First-principles data

crystal; space group; theory; DOS within ~0.2 eV of EF [states/eV per atom]
LaAg2Si2; I4/mmm; HSE03; 0.221